Computed values

Task: estimate the MACE-MPA-0 (machine-learned potential) result for Gd3ScO (Pm-3m) (+1.2% biaxial strain in the (001) plane) (remark: not the ground state).
Answer: frequency of the lowest Γ-point optical mode (negative values denote imaginary frequencies) 83.50 1/cm

Q: What does MACE-MPA-0 (machine-learned potential) give for Ga2Ti4VTa (I4/mmm) (on the lattice of TaVMn4Ga2)?
A: The frequency of the lowest Γ-point optical mode (negative values denote imaginary frequencies) is 66.09 1/cm.

Task: estimate the HSE06 result for CdAg2GeS4 (I-4) (+0.75% biaxial strain in the (001) plane).
Answer: frequency of the lowest Γ-point optical mode (negative values denote imaginary frequencies) 33.54 1/cm

Q: What does HSE06 give for CrCl3 (R-3c)?
A: The frequency of the lowest Γ-point optical mode (negative values denote imaginary frequencies) is 120.3 1/cm.

Task: estimate the GGA-PBEsol result for GaAcSrO4 (I4mm).
Answer: frequency of the lowest Γ-point optical mode (negative values denote imaginary frequencies) 93.96 1/cm, one-third of the trace of the high-frequency dielectric tensor 4.482, orientationally averaged refractive index in the long-wavelength limit 2.117 and refractive index difference ne − no 0.014

Q: What does GGA-PBEsol give for Pd2Ni (I4/mmm)?
A: The frequency of the lowest Γ-point optical mode (negative values denote imaginary frequencies) is 132.2 1/cm.

Q: What does PET-MAD-S 1.6+D3(BJ) (machine-learned potential) give for LaFCl2 (P63/mmc)?
A: The frequency of the lowest Γ-point optical mode (negative values denote imaginary frequencies) is 30.37 1/cm.

Q: What does GGA-PBEsol give for Ca3BPO3 (P63/mmc)?
A: The frequency of the lowest Γ-point optical mode (negative values denote imaginary frequencies) is 80.92 1/cm, the one-third of the trace of the high-frequency dielectric tensor is 5.072, the Tr(κL)/3 at 300 K is 2.960 W/mK, the basal-plane (⊥ c) lattice thermal conductivity at T = 300 K is 2.777 W/mK, the c-axis component of the lattice thermal conductivity tensor at 300 K is 3.326 W/mK and the directionally averaged lattice thermal conductivity at 300 K without isotope scattering is 2.998 W/mK.